Within rev-vdW-DF2, one Nb atom in Rh(110) (substitutional site, top surface layer) is found to have a signed vertical distance of Nb above the clean slab's top atoms of 0.00 Å, an off-site relaxation distance of niobium of 0.00 Å, a closest niobium–rhodium contact distance of 2.55 Å, a Nb Bader charge of 1.22 e and a largest atomic displacement in the host lattice of 0.05 Å. Si-terminated tetragonal WSi2(112) with one W atom 3.1 Å below the surface replaced by Nb was studied in rev-vdW-DF2, where its signed vertical distance of Nb above the clean slab's top atoms equals -3.09 Å, its off-site relaxation distance of niobium equals 0.05 Å, its closest niobium–silicon contact distance equals 2.64 Å, its closest niobium–tungsten contact distance equals 3.17 Å, its Nb Bader charge equals 0.72 e and its largest atomic displacement in the host lattice equals 0.31 Å. substitutional Nb on one Si site 1.9 Å below the Si-terminated PtSi(011) surface (cell edges b₀ < a₀ < c₀) was studied in rev-vdW-DF2, where its signed vertical distance of Nb above the clean slab's top atoms equals -1.87 Å, its off-site relaxation distance of niobium equals 0.46 Å, its closest niobium–platinum contact distance equals 2.59 Å, its closest niobium–silicon contact distance equals 2.73 Å, its Nb Bader charge equals 1.39 e and its largest atomic displacement in the host lattice equals 0.89 Å.